When CoSiTi in Pnma, no. 62 (pressure: 8 GPa) is calculated with DFT-PBEsol, the density of states within about 0.4 eV of the Fermi level is 0.746 states/eV per atom. We ran DFT (r2SCAN) on AgGaTi in P63/mmc, no. 194 (ε_biax = +1.5% in the (0001) plane) and found that its density of states within about 0.2 eV of the Fermi level is 0.857 states/eV per atom and its mean in-plane stress, positive in tension is 3.821 GPa.